Within r²SCAN+rVV10 shifted to the HSE06 gap, Na2CeAcTe4 [P2/m] is found to have a calculated absorption edge offset above Eg of 0.88 eV, an absorption threshold for vertical transitions at α = 10 μm⁻¹ of 3.68 eV, an α_direct at λ = 589 nm of 0.00 per μm and a theoretical maximum power conversion efficiency of a 0.5 μm thick solar cell from direct absorption of 5.9 %.
Within r²SCAN shifted to the HSE06 gap, CrBa2N3 [P-1] is found to have a calculated absorption edge offset above Eg of 0.11 eV, an absorption threshold for vertical transitions at α = 10 μm⁻¹ of 2.16 eV, an α_direct at λ = 589 nm of 7.6 per μm and a theoretical maximum power conversion efficiency of a 0.5 μm thick solar cell from direct absorption of 25.7 %.
SnBi2S4 [R-3m] was studied in r²SCAN shifted to the HSE06 gap+SOC, where its calculated absorption edge offset above Eg equals 0.22 eV, its absorption threshold for vertical transitions at α = 10 μm⁻¹ equals 1.30 eV, its α_direct at λ = 589 nm equals 42 per μm and its theoretical maximum power conversion efficiency of a 0.5 μm thick solar cell from direct absorption equals 14.2 %.
Within r²SCAN+U+rVV10 shifted to the HSE06 gap, Fe3O16P2 [P-1] is found to have a calculated absorption edge offset above Eg of 0.42 eV, an absorption threshold for vertical transitions at α = 10 μm⁻¹ of 3.67 eV, an α_direct at λ = 589 nm of 0.00 per μm and a theoretical maximum power conversion efficiency of a 0.5 μm thick solar cell from direct absorption of 5.7 %.
Within r²SCAN+rVV10 shifted to the HSE06 gap, LuFrPo2 [R-3m] is found to have a calculated absorption edge offset above Eg of 0.39 eV, an absorption threshold for vertical transitions at α = 10 μm⁻¹ of 2.59 eV, an α_direct at λ = 589 nm of 2.3 per μm and a theoretical maximum power conversion efficiency of a 0.5 μm thick solar cell from direct absorption of 22.5 %.
Within r²SCAN+U+rVV10 shifted to the HSE06 gap, MnPbBr6 [P-31m] is found to have a calculated absorption edge offset above Eg of 0.08 eV, an absorption threshold for vertical transitions at α = 10 μm⁻¹ of 1.09 eV, an α_direct at λ = 589 nm of 7.6 per μm and a theoretical maximum power conversion efficiency of a 0.5 μm thick solar cell from direct absorption of 25.3 %.
Within r²SCAN+U shifted to the HSE06 gap, Li4CrGeO6 [C2] is found to have a calculated absorption edge offset above Eg of 0.10 eV, an absorption threshold for vertical transitions at α = 10 μm⁻¹ of 2.93 eV, an α_direct at λ = 589 nm of 0.00 per μm and a theoretical maximum power conversion efficiency of a 0.5 μm thick solar cell from direct absorption of 10.5 %.
C12H12O4 [P2_1] was studied in r²SCAN+rVV10 shifted to the HSE06 gap, where its calculated absorption edge offset above Eg equals 0.00 eV, its absorption threshold for vertical transitions at α = 10 μm⁻¹ equals 2.98 eV, its α_direct at λ = 589 nm equals 0.00 per μm and its theoretical maximum power conversion efficiency of a 0.5 μm thick solar cell from direct absorption equals 6.9 %.
Rh2CoRb2S4 [Fmmm] was studied in r²SCAN shifted to the HSE06 gap, where its calculated absorption edge offset above Eg equals 0.32 eV, its absorption threshold for vertical transitions at α = 10 μm⁻¹ equals 1.59 eV, its α_direct at λ = 589 nm equals 21 per μm and its theoretical maximum power conversion efficiency of a 0.5 μm thick solar cell from direct absorption equals 24.8 %.
AuGdSe2 [P-42_1m] was studied in r²SCAN shifted to the HSE06 gap, where its calculated absorption edge offset above Eg equals 0.26 eV, its absorption threshold for vertical transitions at α = 10 μm⁻¹ equals 2.39 eV, its α_direct at λ = 589 nm equals 5.8 per μm and its theoretical maximum power conversion efficiency of a 0.5 μm thick solar cell from direct absorption equals 25.2 %.
C6H10Cl2N4 [P21/c] was studied in r²SCAN+rVV10 shifted to the HSE06 gap, where its calculated absorption edge offset above Eg equals 0.24 eV, its absorption threshold for vertical transitions at α = 10 μm⁻¹ equals 2.56 eV, its α_direct at λ = 589 nm equals 1.1 per μm and its theoretical maximum power conversion efficiency of a 0.5 μm thick solar cell from direct absorption equals 18.7 %.
TiGaF5 [C2/c] was studied in r²SCAN+U shifted to the HSE06 gap, where its calculated absorption edge offset above Eg equals 0.19 eV, its absorption threshold for vertical transitions at α = 10 μm⁻¹ equals 3.35 eV, its α_direct at λ = 589 nm equals 0.00 per μm and its theoretical maximum power conversion efficiency of a 0.5 μm thick solar cell from direct absorption equals 5.7 %.